Simulation summary

## (0001) surface of β-Si₃N₄ covered by 6.0 NH₂ and 6.0 NH per nm², reaction N-H* + SiH4 → N-SiH3* + H2 (first ligand exchange), 1.50 nm² cell
r²SCAN+rVV10 results
new Si-N bond length in the product: 1.71 Å